[a collision-limit estimate on ωB97M-V//PBE0-D3(BJ)] gas-phase reaction TaF3(OH)2 → TaF2(OH)2 + F (remark: not checked against measurements): log10 of an upper bound on the high-pressure rate constant in s⁻¹ (200 °C) = -47.0, log10 of an upper bound on the high-pressure rate constant in s⁻¹ (300 °C) = -35.7, log10 of an upper bound on the high-pressure rate constant in s⁻¹ (400 °C) = -27.9
[a collision-limit estimate on ωB97M-V//PBE0-D3(BJ)] gas-phase reaction PMe2(nPr) → PMe2 + nPr (remark: not checked against measurements): log10 of an upper bound on the high-pressure rate constant in s⁻¹ (200 °C) = -13.5, log10 of an upper bound on the high-pressure rate constant in s⁻¹ (300 °C) = -7.7, log10 of an upper bound on the high-pressure rate constant in s⁻¹ (400 °C) = -3.6
[a collision-limit estimate on PBE0-D3(BJ)] gas-phase reaction InMe2(dmp) → InMe(dmp) + Me, dmp: 3-dimethylaminopropyl (remark: not checked against measurements): log10 of an upper bound on the high-pressure rate constant in s⁻¹ (200 °C) = -11.2, log10 of an upper bound on the high-pressure rate constant in s⁻¹ (300 °C) = -6.0, log10 of an upper bound on the high-pressure rate constant in s⁻¹ (400 °C) = -2.4
[a collision-limit estimate on CCSD(T)//PBE0-D3(BJ)] gas-phase reaction WF → W + F (remark: not checked against measurements; a ground state's spin is unsure): log10 of an upper bound on the high-pressure rate constant in s⁻¹ (200 °C) = -41.7, log10 of an upper bound on the high-pressure rate constant in s⁻¹ (300 °C) = -31.8, log10 of an upper bound on the high-pressure rate constant in s⁻¹ (400 °C) = -24.9
[a collision-limit estimate on r²SCAN-D4//PBE0-D3(BJ)] gas-phase reaction SiF3(iPr-amd) → SiF3 + iPr-amd, iPr-amd: N,N'-diisopropylacetamidinato (remark: not checked against measurements): log10 of an upper bound on the high-pressure rate constant in s⁻¹ (200 °C) = -27.3, log10 of an upper bound on the high-pressure rate constant in s⁻¹ (300 °C) = -19.0, log10 of an upper bound on the high-pressure rate constant in s⁻¹ (400 °C) = -13.1
[a collision-limit estimate on r²SCAN-D4//PBE0-D3(BJ)] the gas-phase reaction MoH4 → MoH3 + H (remark: not checked against measurements): log10 of an upper bound on the high-pressure rate constant in s⁻¹ (200 °C) = -10.2, log10 of an upper bound on the high-pressure rate constant in s⁻¹ (300 °C) = -5.5, log10 of an upper bound on the high-pressure rate constant in s⁻¹ (400 °C) = -2.1
[a collision-limit estimate on PBE0-D3(BJ)] gas-phase reaction Mo(PhEt)(CO)3 → Mo(CO)3 + PhEt, PhEt: ethylbenzene (remark: not checked against measurements): log10 of an upper bound on the high-pressure rate constant in s⁻¹ (200 °C) = -8.9, log10 of an upper bound on the high-pressure rate constant in s⁻¹ (300 °C) = -3.9, log10 of an upper bound on the high-pressure rate constant in s⁻¹ (400 °C) = -0.4
[a collision-limit estimate on ωB97M-V//PBE0-D3(BJ)] gas-phase reaction MgMeCl → MgCl + Me (remark: not checked against measurements): log10 of an upper bound on the high-pressure rate constant in s⁻¹ (200 °C) = -13.3, log10 of an upper bound on the high-pressure rate constant in s⁻¹ (300 °C) = -7.9, log10 of an upper bound on the high-pressure rate constant in s⁻¹ (400 °C) = -4.2
[a collision-limit estimate on r²SCAN-D4//PBE0-D3(BJ)] the gas-phase reaction [Ca(Me-amd)2]2 → 2 Ca(Me-amd)2, Me-amd: N,N'-dimethylacetamidinato (remark: not checked against measurements): log10 of an upper bound on the high-pressure rate constant in s⁻¹ (200 °C) = 0.1, log10 of an upper bound on the high-pressure rate constant in s⁻¹ (300 °C) = 3.5, log10 of an upper bound on the high-pressure rate constant in s⁻¹ (400 °C) = 5.9
[a collision-limit estimate on r²SCAN-D4//PBE0-D3(BJ)] gas-phase reaction Ca(thd)2 → Ca(thd) + thd, thd: 2,2,6,6-tetramethyl-3,5-heptanedionato (remark: not checked against measurements): log10 of an upper bound on the high-pressure rate constant in s⁻¹ (200 °C) = -34.9, log10 of an upper bound on the high-pressure rate constant in s⁻¹ (300 °C) = -25.0, log10 of an upper bound on the high-pressure rate constant in s⁻¹ (400 °C) = -18.0
[a collision-limit estimate on PBE0-D3(BJ)] gas-phase reaction SiCl3(OSiH3) → SiCl3 + OSiH3 (remark: not checked against measurements): log10 of an upper bound on the high-pressure rate constant in s⁻¹ (200 °C) = -39.9, log10 of an upper bound on the high-pressure rate constant in s⁻¹ (300 °C) = -29.6, log10 of an upper bound on the high-pressure rate constant in s⁻¹ (400 °C) = -22.4
[a collision-limit estimate on ωB97M-V//PBE0-D3(BJ)] gas-phase reaction BiPhCl2 → BiCl2 + Ph (remark: not checked against measurements): log10 of an upper bound on the high-pressure rate constant in s⁻¹ (200 °C) = -7.8, log10 of an upper bound on the high-pressure rate constant in s⁻¹ (300 °C) = -3.1, log10 of an upper bound on the high-pressure rate constant in s⁻¹ (400 °C) = 0.2
[a collision-limit estimate on CCSD(T)//PBE0-D3(BJ)] gas-phase reaction MoF5(NHtBu) → MoF5 + NHtBu (remark: not checked against measurements): log10 of an upper bound on the high-pressure rate constant in s⁻¹ (200 °C) = -4.5, log10 of an upper bound on the high-pressure rate constant in s⁻¹ (300 °C) = -0.1, log10 of an upper bound on the high-pressure rate constant in s⁻¹ (400 °C) = 3.0
[a collision-limit estimate on ωB97M-V//PBE0-D3(BJ)] gas-phase reaction Cu(NMe2) → Cu + NMe2 (remark: not checked against measurements): log10 of an upper bound on the high-pressure rate constant in s⁻¹ (200 °C) = -3.8, log10 of an upper bound on the high-pressure rate constant in s⁻¹ (300 °C) = -0.3, log10 of an upper bound on the high-pressure rate constant in s⁻¹ (400 °C) = 2.2
[a collision-limit estimate on r²SCAN-D4//PBE0-D3(BJ)] gas-phase reaction LuCl3 → LuCl2 + Cl (remark: not checked against measurements): log10 of an upper bound on the high-pressure rate constant in s⁻¹ (200 °C) = -39.1, log10 of an upper bound on the high-pressure rate constant in s⁻¹ (300 °C) = -29.3, log10 of an upper bound on the high-pressure rate constant in s⁻¹ (400 °C) = -22.4
[a collision-limit estimate on PBE0-D3(BJ)] gas-phase reaction Li(nacnac) → Li + nacnac, nacnac: N,N'-dimethyl-2,4-pentanediiminato (remark: not checked against measurements): log10 of an upper bound on the high-pressure rate constant in s⁻¹ (200 °C) = -24.1, log10 of an upper bound on the high-pressure rate constant in s⁻¹ (300 °C) = -16.9, log10 of an upper bound on the high-pressure rate constant in s⁻¹ (400 °C) = -11.7